1. Si(111), with one H on each top Si atom, etch step (*Si)2SiI2 → the surface without it + SiI2(g) (SiI2 leaving; once the site has reacted with 1 HI), 1.15 nm² cell: r²SCAN+rVV10 (remark: the saddle may be that of another motion) Δμ_z per cell (TS − initial surface, z pointing out of the surface) 0.01 e Å
2. β-Si3N4(10-10) (NH2: 4.5 nm⁻², NH: 4.5 nm⁻²), etch step (*N)3Si(NH2) + HF(g) → (*N)2SiF(NH2) + *NH (HF breaking the Si-N back bond), cell area 1.32 nm²: r²SCAN+rVV10 out-of-plane dipole change per cell with the reaction products still adsorbed (relative to the surface before reaction, positive outwards) -0.12 e Å
3. α-Al2O3(0001) hydroxylated to 5.1 terminal OH and 5.1 bridging OH per nm², etch step *Al + *OH + HCl(g) → *Al-Cl + H2O(g) (HCl turning OH into H2O), cell area 1.37 nm²: r²SCAN+rVV10 (remark: the saddle covers only a later part of the step) Δμ_z per cell (TS − initial surface, z pointing out of the surface) -0.02 e Å
4. otherwise clean AlN(10-10), reaction GaCl2* + H* → GaCl* + HCl(g) (elimination from an adsorbed fragment; the group's Cl leaves with the other site's H) at two bonded surface atoms (Al-H and N-GaCl2), cell area 1.23 nm²: r²SCAN+rVV10 (remark: the surface rearranged as it relaxed) shift in the cell's dipole toward the vacuum after the step and purge of any gaseous product, referenced to the pre-step surface 0.01 e Å